formula, symmetry, case, theory, remark, enthalpy difference with respect to the Fddd structure [meV atom⁻¹]
CoIn2, "P6_222, no. 180", pressurized to 7.5 GPa, HSE06, doubtful: it includes the strain energy of another functional's geometry, 7.600